When an O atom (bonded to 2 In, 1 Ga and 1 Zn at 1.89 to 2.36 Å) in amorphous InGaZnO4 (defect-free, quenched sample 1) is calculated with r²SCAN with semicore states (remark: such values missed their lab check; a learned potential made the glass), the quadrupole coupling C_Q of ¹⁷O is 1.55 MHz.